Calculated properties

Calculations on chromium incorporated on the silicon sublattice in beta-silicon nitride (net spin 2 μB at charge 0 and 3 μB at charge -1) with r2SCAN + one-dimensional multiphonon theory with HSE06 coupling (remark: other routes probably dominate; depends on where the coupling is taken; such values missed their lab check badly, and real capture can be far faster) yield a direct multiphonon hole capture cross-section at 300 K, charge state -1 of 5.1e-21 cm².
With CCSD(T)//ωB97X-D3(BJ), we obtain for gaseous Pt(O2CH) (name: (formato)platinum) (remark: not checked against measurements) an adiabatic ionisation energy of 8.45 eV, an EA (vertical) of 1.73 eV, an adiabatic electron affinity EA_ad (anion undergoes rearrangement) of 2.42 eV and a vertical detachment energy of the rearranged anion of 2.96 eV.